Simulation summary

Mg4SbTe2I in I-42m by HSE06 => calculated VBM–CBM gap 2.48 eV
monoclinic CsAuTeS2 in No. 12 by r2SCAN+rVV10 => net magnetic moment μ 0.00 μ_B/atom
orthorhombic YNiSi3 in No. 65, (131) surface plane, spin-paired calculation by r2SCAN => E_vac − EF 4.00 eV
monoclinic AgCu2VO4 in No. 15 by r2SCAN => incompressibility 58 GPa
rhombohedral MgPt3Al4 in No. 166, (0001) surface plane, slab: large by r2SCAN => CO adsorption energy (r2SCAN) -0.94 eV
monoclinic RbInW2O8 in No. 15, (010) surface plane by r2SCAN => VBM depth below vacuum (semi-local functional) 7.36 eV, χ (semilocal DFT) 3.76 eV
Lu2MgHfAs4 in I4/mmm by r2SCAN => volume per atom 21.8 Å3/atom
tetragonal Cu4Be in No. 139 by r2SCAN => volume per atom 10.7 Å3/atom
tetragonal CsCaSb in No. 129 by HSE06+D3 => net magnetic moment μ 0.00 μ_B/atom
CsIr2B2 in Fddd by r2SCAN+rVV10 => net magnetic moment μ 0.00 μ_B/atom
tetragonal RbBaCaTeO5F in No. 129 by r2SCAN => incompressibility 91 GPa
Ni3Sn-type La3Al in No. 194, iodine dissolved at low concentration by r2SCAN => enthalpy of solution of I substituting for Al -1.31 eV, ΔH_sol(I on Al site) at saturation 1.30 eV, volume change per I atom substituting for Al 5.0 Å^3